When Ba4ZnSi3 (Pmm2) is calculated with DFT-r2SCAN, the mean atomic volume is 33.0 Å³ per atom.

We ran r2SCAN+rVV10 on tetragonal calcium plutonium selenide (Ca$_4$PuSe$_5$) (I4/mmm, no. 139) and found that its largest local spin moment inside an integration sphere is 5.23 μ_B.

When monoclinic cesium lithium protactinium telluride (Cs$_2$Li$_2$PaTe$_4$) (C2/m, no. 12) is calculated with r2SCAN+rVV10, the n(Cs 5p) per atom summed over filled states is 6.0, the barycentre of the filled part of the Cs 5p band referenced to the valence band edge E$_v$ is -9.19 eV, the n(Pa 6d) per atom summed over filled states is 2.5, the n(Pa 5f) per atom summed over filled states is 1.8, the barycentre of the filled part of the Pa 5f band referenced to the valence band edge E$_v$ is -0.68 eV and the n(Te 5s) per atom summed over filled states is 1.7.

We ran DFT-r2SCAN on tetragonal aluminum tungsten oxide (Al$_2$WO$_6$) (P4$_2$/mnm, no. 136) and found that its E(VB) − E(VB−1) is 0.39 eV.

When monoclinic cesium rubidium lanthanum fluoride (Cs$_2$RbLaF$_6$) (P2$_1$/c, no. 14) is calculated with DFT-r2SCAN, the Rb quadrupolar coupling constant C$_Q$ (absolute value) is 4.37 MHz, the highest Rb NQR frequency is 2.30 MHz, the electric field gradient V$_{zz}$ at La is 2.88 ×10²¹ V/m², the La quadrupolar asymmetry parameter η$_Q$ is 0.26, the La quadrupolar coupling constant C$_Q$ (absolute value) is 14.4 MHz and the highest La NQR frequency is 3.05 MHz.

When NiRh4Pt3 (I4/mmm) is calculated with DFT-r2SCAN, the n(Ni 3d) per atom summed over filled states is 8.7, the centroid of the occupied Ni 3d PDOS (E$_F$ = 0) is -2.31 eV, the n(Rh 4d) per atom summed over filled states is 8.2, the centroid of the occupied Rh 4d PDOS (E$_F$ = 0) is -2.83 eV, the n(Pt 5d) per atom summed over filled states is 8.8 and the centroid of the occupied Pt 5d PDOS (E$_F$ = 0) is -3.87 eV.

When tetragonal hafnium titanium palladium nitride (HfTi$_2$PdN) (P4/mmm, no. 123) is calculated with DFT-r2SCAN, the wavelength of the reflectance dip is 570 nm and the reflectance R(λ$_{dip}$) is 46 %.

When trigonal calcium rhodium phosphide (CaRh$_2$P$_2$) (P3$_2$21, no. 154) is calculated with DFT-r2SCAN, the effective mass of electrons is 0.48 mₑ.

When tetragonal intermetallic HfMnRh$_6$ (P4/mmm, no. 123) is calculated with DFT-r2SCAN, the mean atomic volume is 14.4 Å³ per atom.

When monoclinic silver bismuth cadmium oxide (Ag$_3$BiCd$_2$O$_6$) (C2/m, no. 12) is calculated with DFT-r2SCAN, the stiffness coefficient c$_{11}$ is 135 GPa, the stiffness coefficient c$_{12}$ is 67.5 GPa, the stiffness coefficient c$_{13}$ is 76.0 GPa, the stiffness coefficient c$_{22}$ is 131 GPa, the stiffness coefficient c$_{23}$ is 70.9 GPa and the stiffness coefficient c$_{33}$ is 287 GPa.

When monoclinic intermetallic Y$_2$Ni$_2$Ir (C2/c, no. 15) is calculated with DFT-r2SCAN, the mean ε2 over 800–2500 nm (interband only, no Drude term) is 42.

We ran DFT-HSE06 on orthorhombic Cd$_3$(CO$_3$)(SeO$_3$)(OH)$_2$ (Pnma, no. 62) and found that its calculated bandgap energy is 4.87 eV.

We ran DFT-r2SCAN on tetragonal intermetallic Y$_2$ZnIn (P4/mmm, no. 123) and found that its electric field gradient V$_{zz}$ at Y is 0.72 ×10²¹ V/m², its Y quadrupolar asymmetry parameter η$_Q$ is 0.00, its electric field gradient V$_{zz}$ at Zn is 2.63 ×10²¹ V/m², its Zn quadrupolar asymmetry parameter η$_Q$ is 0.00, its Zn quadrupolar coupling constant C$_Q$ (absolute value) is 7.77 MHz and its highest Zn NQR frequency is 2.33 MHz.

When the 155Gd Mössbauer parameters of rhombohedral gadolinium plutonium oxide (Gd$_6$PuO$_{12}$) (R-3, no. 148) is calculated with DFT-r2SCAN, the Gd Mössbauer isomer shift with respect to a source in SmPd$_3$ is 0.53 mm/s.

We ran r2SCAN+U on cubic strontium nickel rhodium oxide (SrNi$_3$Rh$_4$O$_{12}$) (Im-3, no. 204) and found that its net magnetization is 0.10 μB/atom.

We ran r2SCAN+rVV10 on orthorhombic Ba2 Sb1 Sn1 Te5 (Cmc2$_1$, no. 36) and found that its average volume of barium atoms by Bader partitioning is 29.0 Å³, its average volume of tin atoms by Bader partitioning is 25.6 Å³, its average volume of antimony atoms by Bader partitioning is 27.6 Å³ and its average volume of tellurium atoms by Bader partitioning is 43.9 Å³.

When orthorhombic H1 O2 Tl1 (Pmn2$_1$, no. 31) is calculated with r2SCAN + SOC, the SOC-induced valence-band spin splitting is 23 meV, the CB spin splitting is 0.00 meV and the CB spin-splitting coefficient α is 0.16 eV Å.

We ran DFT-r2SCAN on tetragonal intermetallic RhIrAl$_2$ (P4/mmm, no. 123) and found that its n(Rh 4d) per atom summed over filled states is 8.5, its centroid of the occupied Rh 4d PDOS (E$_F$ = 0) is -3.69 eV, its n(Ir 5d) per atom summed over filled states is 8.2, its centroid of the occupied Ir 5d PDOS (E$_F$ = 0) is -4.09 eV, its n(Al 3p) per atom summed over filled states is 2.1 and its centroid of the occupied Al 3p PDOS (E$_F$ = 0) is -5.31 eV.

We ran r2SCAN shifted to the HSE06 gap on SnF4 (I41/amd) and found that its direct optical absorption onset E$_{onset}$ at 1 μm⁻¹ is 5.78 eV, its calculated absorption edge offset above E$_g$ is 0.05 eV, its direct optical absorption onset E$_{onset}$ at 10 μm⁻¹ is 6.69 eV, its direct absorption coefficient at 589 nm is 0.00 per μm and its ideal PCE at 0.5 μm absorber thickness (direct transitions only) is 0.0 %.

When Na4Y3ScO8 (R-3m) is calculated with DFT-r2SCAN, the average volume of sodium atoms by Bader partitioning is 8.4 Å³, the average volume of yttrium atoms by Bader partitioning is 12.3 Å³, the average volume of scandium atoms by Bader partitioning is 8.8 Å³ and the average volume of oxygen atoms by Bader partitioning is 16.6 Å³.

When orthorhombic intermetallic HfNi$_2$Pt (Cmcm, no. 63) is calculated with DFT-r2SCAN, the unscreened Drude ħω_p is 2.43 eV, the lowest of the three principal unscreened plasma energies is 2.05 eV, the lowest plasmon frequency is 14.65 eV, the solar-weighted absorptance of an optically thick sample is 41 %, the luminous transmittance T$_{lum}$ for a 10 nm thin film is 15 % and the width of the hyperbolic frequency range is 0.00 eV.

We ran DFT-r2SCAN on Sr2Zn3InGa4 (P-4m2) and found that its E$_f$ is -0.42 eV per atom.

We ran DFT-r2SCAN on monoclinic sodium calcium neptunium oxide (Na$_2$Ca$_3$NpO$_6$) (C2/m, no. 12) and found that its shortest Np–O bond length is 2.25 Å, its shortest Ca–O bond length is 2.32 Å and its shortest Na–O bond length is 2.46 Å.

We ran DFT-r2SCAN on Ag3Zn8 (C2/m) and found that its R(450 nm) is 76 %, its R(550 nm) is 77 %, its R(633 nm) is 78 % and its R(650 nm) is 78 %.